DFT results

SnIrSe in #14 by DFT-HSE06 -> volume 20.0 A^3/atom
Cu₂YLaO₄ in #164 by DFT-PBEsol -> CBM effective mass 0.85 m0
Al₂W₂NbTi₃ in #107 by DFT-PBEsol -> electronic density of states near the Fermi level (within about 0.4 eV) 0.613 states/eV per atom, G_H 69.83 GPa, Hill Young's modulus E_H 183.2 GPa, largest normal-mode wavenumber at the simulation cell's Brillouin-zone center 342.0 cm-1, ΔH_mix relative to Ti₂WAl (P4/mmm) and Nb₂WAl (P4/mmm) -16.79 meV per atom, ν_VRH 0.312
SrCdSn2P4 in I-4 by DFT-r2SCAN -> volume 28.0 A^3/atom
ordered CsPbICl₁.₅Br₀.₅ in #38 by r2SCAN+SOC -> CBM effective mass 0.19 m0
ReTiSSe₃ in #156 by DFT (LDA) -> total magnetic moment per atom 0.11 μ_B/atom
Pt₅YTe in #123 by vdW-DF3-opt2 -> formation energy from the elements -0.58 eV/atom
AlGa₂BAs₄ in #111 by DFT-PBEsol (remark: doubtful) -> static dielectric constant κ 14.7
B3 beryllium telluride by DFT-PBEsol -> static dielectric constant κ 8.5
ordered SbSI₀.₇₅Cl₀.₂₅ in #8 by r2SCAN+D3(BJ) -> CBM effective mass 0.44 m0
SnAg₄Co in #12 by DFT-r2SCAN -> D_calc 9.684 g cm⁻³, mean nearest-neighbor separation 2.803 Å, cell length a 9.160 Å, lattice parameter b 4.211 Å, lattice parameter c 5.730 Å, β (conventional cell) 109.1 degrees
InGa4AlP6 in P3m1 by DFT-r2SCAN -> calculated energy band gap 1.35 eV
8H-zinc sulphide, -3.6% biaxial strain in the (10-10) plane, other dimensions held by DFT-HSE06 -> mean nearest-neighbor separation 2.290 Å, d_min(S–first shell) 2.288 Å, d_max from S to its first coordination shell 2.301 Å
CsLiSO4 in F-43m by AM05 (remark: without LO-TO splitting) -> highest phonon wavenumber at q = 0 (without LO–TO splitting) 1083 cm-1
Ta4Nb2C3 in P31m by DFT-PBEsol -> lowest optical-branch frequency at the BZ center (negative for an imaginary mode) 136.3 cm-1, basal-plane ρ_e-ph at 300 K 19.76 μΩ·cm, phonon contribution to the c-axis resistivity at 300 K 16.24 μΩ·cm, EPC constant λ 0.180, average distance an electron travels between collisions at 300 K 15.42 nm
Sn₂Si₂CGe₃ in #25 by DFT-HSE06 -> electronic density of states near the Fermi level (within about 0.2 eV) 0.064 states/eV per atom